{"compound": "Ni at the Σ27 (115)[1-10] symmetric tilt grain boundary in fcc Cu", "system": "1.0 solute atoms per nm²", "method": "GGA-PBEsol", "remark": "the same calculation in r2SCAN missed its lab check; may depend on the cell's size; the solute's site lies off the boundary plane", "segregation energy at the most favorable segregation site, referenced to the lowest-energy bulk Cu site (negative means segregation is favorable) [eV]": -0.02}